First-principles data

Formula & Symmetry & System & Method & Remark & Result & experiment \\
\hline
Ca$_2$In$_2$Bi$_3$ (0 0 1) & C2/m & thickness t = 10.5 Å & DFT-r2SCAN & - & surface energy 0.5 J m-2 & - \\
ReCr2O6 & P42/mnm & (101) surface, 8.0 Å film & DFT-r2SCAN & - & maximum spin magnetic moment on a single atom 2.496 μ_B & - \\
tetragonal HfO$_2$ & - & Cr dopant on a Hf site, 1-in-8 replacement & DFT-PBEsol & - & theoretical largest spacing between adjacent energy levels near the Fermi level 1.644 eV; theoretical electronic gap between occupied and empty levels 1.644 eV & undoped HfO2 (phase not stated): band gap = 5.8 eV (approximate value) \\
CaCuO$_2$ (0 0 1) & Cmcm & thickness t = 3.8 Å & HSE12s & doubtful: this k-mesh is coarse for a metal & VBM depth below vacuum 5.1 eV & - \\
In$_3$BiSb$_2$S$_6$ & Cm & - & rVV10 & - & ΔH$_f$ -0.4 eV atom⁻¹ & - \\
Ag$_5$Se (10-10) & P-62m & thickness t = 13.1 Å & DFT-HSE06 & doubtful & electronic density of states near the Fermi level (within about 0.2 eV) 0.252 states/eV per atom & - \\
Sc$_4$Zn (1 0 1) & I4/mmm & thickness t = 9.6 Å & rev-vdW-DF2 & - & E$_{vac}$ − E$_F$ 3.2 eV & - \\
Cd2SnSi2O8 & C2/m & - & mBJ & - & theoretical largest spacing between adjacent energy levels near the Fermi level 2.842 eV; theoretical electronic gap between occupied and empty levels 2.842 eV & - \\